Calculated properties

Compound  Case  Theory  Remark  Defect transition level (0/-1) above EV of InP [eV]  Depth of the (0/-1) level below the InP conduction band minimum [eV]  (0/-1) charge transition level above the a-Al2O3 VBM [eV]  Depth of the (0/-1) defect level below the conduction band edge of amorphous Al2O3 [eV]
a P vacancy near the interface of Al2O3 on In-terminated InP(001)  7.9 Å into the InP from interface 2, the lower cation-terminated (001) face of InP against Al2O3, at a site bonded to 4 In  HSE06  one site in one model; a metastable level; this method missed its lab check  0.92  0.40  2.16  3.28